Crystal & System & Theory & Remark & Result \\
\hline
model ruthenium native oxide, disordered RuO$_2$ on Ru(0001), OH density 3.8 per nm² & tetrakis(ethylmethylamido)hafnium adsorbed, 1.57 nm² cell & RPBE//r2SCAN+rVV10 & not checked against measurements; a lower, reacted state exists; includes a change of the surface's moments; includes a rearrangement of the surface; its electronic state is in doubt; one patch of a glass that a learned potential made & adsorption energy of the intact molecule, negative when bound 0.82 eV \\
non-crystalline HfO$_2$ with 6.7 surface OH groups per square nanometer & reaction C2H5* + H2O → C2H6O + H* at a full inhibitor layer of iodoethane (bound by EtI → C2H5* + I*; 1.7 per nm²), 1.19 nm² cell, gas at 10 Pa & transition-state theory on r2SCAN+rVV10 & this method missed its lab check on layers' densities and losses; one patch of a glass that a learned potential made; other bonds change too & log10 of the net turnover frequency in s⁻¹ at 150 °C, neglecting competing reactions -13.0; log10 of the net turnover frequency in s⁻¹ at 250 °C, neglecting competing reactions -10.4; log10 of the net turnover frequency in s⁻¹ at 350 °C, neglecting competing reactions -8.6; log10 of the net turnover frequency in s⁻¹ at 450 °C, neglecting competing reactions -7.2 \\